First-principles data

| Formula | Space group | System | Theory | Remark | Result | experimental value |
|---|---|---|---|---|---|---|
| Hf2CN | I41/amd | (101) surface, 8.1 Å film | HSE06 | - | electronic DOS in a window of about ±0.2 eV centered on the Fermi energy 0.151 states/eV per atom | - |
| Rb2HfClBr5 | I4mm | neutral Rb vacancy, 36-atom cell, from the pure elements | r²SCAN | doubtful: the cell's symmetry or starting geometry may have kept it from a lower structure | E_f 5.26 eV | - |
| cubic AsCu₃S₄ | P4̄3m | neutral Zn in an interstitial position (Znᵢ), pure-element reservoirs, 32-atom supercell | LDA | doubtful: it includes the strain energy of another functional's geometry | E_f 0.15 eV | - |
| rhombohedral intermetallic FeIr₂Pd | R3m | (112̄0) face, 5.4 Å thick | HISS | - | net magnetic moment μ 1.13 μ_B/atom | - |
| cubic intermetallic Sc₂RuCo | Fm3̄m | (110) face, 8.8 Å thick | WC | doubtful: it includes the strain energy of another functional's geometry | surface energy γ 2.09 J/m2 | - |
| MgYPt2 | P4/mmm | - | r²SCAN | doubtful: it relaxed to a cell whose proportions differ from the given one's by over 8% | average volume per atom 18.4 Å3/atom | - |
| tetragonal intermetallic RhCo₂Ni₃Al₆ | P4mm | - | PBEsol | doubtful | spin polarisation of the electronic states near the Fermi level 2.43 % | - |
| monoclinic lanthanum orthoantimonate | C2/c | (001) face, 10.2 Å thick | SevenNet-0 (machine-learned potential) | - | surface energy γ 0.95 J/m2 | - |
| Mg2SiO4 | Cmc21 | Nb substituting for Mg (4-fold site), 1 in 12 | RS-DDH | - | calculated largest spacing between adjacent energy levels near the Fermi level 4.417 eV; calculated electronic gap between occupied and empty levels 2.689 eV; net spin magnetization integrated over the cell 1 μ_B; largest on-site spin moment 0.605 μ_B | undoped Mg2SiO4 (forsterite, Pnma): band gap = 8.8 eV |
| tetragonal intermetallic Ba₈Mg₂InSn | I4/mmm | - | N12 | - | average volume per atom 47.2 Å3/atom | - |
| monoclinic CdHgSSe | Cm | substitutional Br impurity at the S site (Br_S) (site 1 of 4), 1-in-8 replacement | MACE-MPA-0+D3(BJ) (machine-learned potential) | - | ΔE_sub -0.34 eV | - |
| monoclinic AgGeO₅Ta | C2/c | neutral Ag vacancy (V_Ag), cell size N_atoms = 32 | optPBE-vdW | - | net spin magnetization integrated over the cell 1 μ_B; largest on-site spin moment 0.196 μ_B | - |
| LaIrZn | P-6m2 | (11-20) surface, 4.3 Å film | HSEsol | doubtful: it includes the strain energy of another functional's geometry | surface energy γ 0.90 J/m2 | - |
| hexagonal molybdenum mononitride | P6₃/mmc | substitutional Na impurity at the Mo site (Na_Mo) (site 1 of 2), 6.25% Na doping | r²SCAN | - | electronic DOS in a window of about ±0.4 eV centered on the Fermi energy 0.356 states/eV per atom | - |
| MnFe2Ge | F-43m | (110) surface, 6.0 Å film | HSE06 | - | calculated VBM–CBM gap 0.00 eV | - |
| rhombohedral gallium(III) oxide | R3m | neutral O vacancy (V_O) (site 2 of 3), 35-atom cell, Ga-rich growth conditions | PBEsol | - | E_f 0.34 eV | - |